First-principles data

Within r2SCAN+rVV10, NaGaBr4 (Pnma) is found to have a field gradient Vzz (Na) of -0.41 ×10²¹ V/m², a field gradient's asymmetry (Na) of 0.76, a quadrupole coupling size (Na) of 1.04 MHz, a highest NQR line (Na) of 0.567 MHz, a field gradient Vzz (Ga) of -1.83 ×10²¹ V/m² and a field gradient's asymmetry (Ga) of 0.91.

brownmillerite FeMnCa2O5 was studied in HSE, where its theoretical least direct gap equals 2.94 eV.

Within r²SCAN, CaNiAs2 (I4/mmm) is found to have an electrons per atom (filled shells, Ni 3d) of 8.9, a band centre from the Fermi level (filled shells, Ni 3d) of -2.29 eV, an electrons per atom (filled shells, As 4s) of 1.8, a band centre from the Fermi level (filled shells, As 4s) of -11.10 eV, an electrons per atom (filled shells, As 4p) of 3.9 and a band centre from the Fermi level (filled shells, As 4p) of -3.25 eV.

Within r²SCAN, monoclinic Au6PdTi (No. 12) is found to have a magnetisation of 0.040 T and a spin polarisation at Fermi level of 7 %.

MnOF (P41212) was studied in r2SCAN+U, where its Curie temperature equals 132 K, its mean field temperature equals 182 K, its Curie Weiss temperature equals 182 K, its magnon bandwidth equals 36 meV, its spin wave stiffness equals 43 meV Å² and its exchange stiffness equals 2.1 pJ/m.

orthorhombic Mg2CuBaSe4 (No. 63) was studied in r²SCAN, where its plasma frequency equals 1.72 eV, its rms Fermi velocity equals 2.26 ×10⁵ m/s, its resistivity times mean free path equals 39.9 ×10⁻¹⁶ Ω m², its lowest plasma frequency equals 0.91 eV, its highest plasma frequency equals 2.33 eV and its resistivity times mean free path along best axis equals 22.2 ×10⁻¹⁶ Ω m².

Within r²SCAN, tetragonal CePS4 (No. 142) is found to have a field gradient Vzz (P) of 0.18 ×10²¹ V/m² and a field gradient's asymmetry (P) of 0.73.

Within r²SCAN, tetragonal In3ZnSr4 (No. 123) is found to have a plasma frequency of 4.81 eV, a rms Fermi velocity of 7.35 ×10⁵ m/s, a resistivity times mean free path of 16.6 ×10⁻¹⁶ Ω m², a lowest plasma frequency of 3.97 eV, a highest plasma frequency of 5.18 eV and a resistivity times mean free path along best axis of 14.2 ×10⁻¹⁶ Ω m².